Relaxed structures from a DFT study of the aqueous cleavage of the Si-F bond of Si(SiH3)3-F (a cluster model of silicon after a halogen's etch) by acid hydrolysis with H3O⁺; 4 further explicit waters

They can include metastable forms and fragments. Learned potentials proposed many of the starting structures.

The reactants' complex (1 F, 20 H, 5 O and 4 Si atoms, charge +1, singlet), relaxed in B3LYP-D4 in a continuum of water:
30
pbc="F F F"
Si 0.174 -1.141 3.164
Si 0.008 -2.084 1.011
Si 2.057 -2.19 -0.147
Si -1.819 -1.252 -0.222
F -0.415 -3.678 1.264
O -1.012 2.456 1.305
O 0.179 -0.431 -3.558
O -1.147 3.013 -1.402
O 0.788 1.416 -1.857
O 0.916 0.643 0.611
H 1.554 -0.666 3.44
H -0.181 -2.169 4.18
H -0.762 0.003 3.315
H 1.949 -1.589 -1.5
H 3.126 -1.481 0.602
H 2.455 -3.616 -0.3
H -1.818 0.227 -0.305
H -1.812 -1.808 -1.603
H -3.075 -1.693 0.445
H 1.76 0.88 1.028
H -0.78 3.164 1.927
H -1.797 2.03 1.687
H 0.792 -1.178 -3.45
H -0.701 -0.816 -3.415
H -0.952 3.946 -1.58
H 0.915 1.036 -0.92
H 0.52 0.667 -2.498
H 0.006 2.086 -1.765
H -1.186 2.93 -0.419
H 0.256 1.294 0.962

The products' complex (1 F, 20 H, 5 O and 4 Si atoms, charge +1, singlet), relaxed in B3LYP-D4 in a continuum of water:
30
pbc="F F F"
Si 2.041 0.197 0.904
Si -0.033 -0.89 1.155
Si 0.201 -3.205 0.837
Si -0.903 -0.447 3.297
F 0.074 2.097 -2.997
O 0.005 3.229 -0.913
O 1.603 -1.757 -2.838
O -2.053 2.148 0.454
O -0.51 -0.357 -2.521
O -1.113 -0.334 -0.025
H 1.93 1.642 1.235
H 2.529 0.071 -0.496
H 3.042 -0.422 1.814
H 1.13 -3.731 1.872
H -1.113 -3.887 0.978
H 0.756 -3.517 -0.506
H 0.092 -0.865 4.32
H -1.169 1.008 3.454
H -2.171 -1.188 3.526
H -0.121 4.185 -1.027
H 1.46 -2.665 -2.525
H -0.773 2.903 -0.386
H 0.342 -0.927 -2.639
H 2.311 -1.408 -2.271
H -2.095 2.36 1.401
H 0.038 2.626 -2.072
H -0.766 -0.373 -1.529
H -0.278 0.595 -2.746
H -2.937 2.351 0.105
H -1.518 0.56 0.137

An intermediate (1 F, 20 H, 5 O and 4 Si atoms, charge +1, singlet), relaxed in B3LYP-D4 in a continuum of water:
30
pbc="F F F"
Si -2.012 -0.185 0.661
Si -0.358 1.379 0.075
Si 1.872 0.779 -0.378
Si -0.687 3.55 0.91
F -0.816 1.635 -1.589
O 0.168 0.999 2.418
O 1.01 -1.526 2.744
O -0.786 -0.278 -3.33
O -0.637 -2.399 -1.993
O 1.118 -2.753 0.286
H -2.762 -0.595 -0.556
H -2.97 0.443 1.608
H -1.45 -1.399 1.298
H 2.607 0.245 0.791
H 2.575 2.001 -0.859
H 1.907 -0.218 -1.48
H -1.91 3.608 1.753
H -0.839 4.516 -0.211
H 0.474 3.969 1.74
H 0.51 0.074 2.574
H -0.293 -3.115 -2.557
H 1.049 -1.945 1.849
H 1.917 -1.568 3.082
H -0.806 0.496 -2.694
H -0.716 -1.172 -2.772
H 0.02 -0.19 -3.874
H -1.532 -2.686 -1.741
H 0.84 1.584 2.801
H 2.002 -2.698 -0.107
H 0.505 -2.551 -0.45
